{"compound": "CdPSe3", "space_group": "R-3", "system": "+1% biaxial strain in the (0001) plane", "method": "PET-OMAD-S+D3(BJ) (machine-learned potential)", "E_strain [meV/atom]": 1.355, "average of the two in-plane principal stresses (tension taken as positive) [GPa]": 0.960}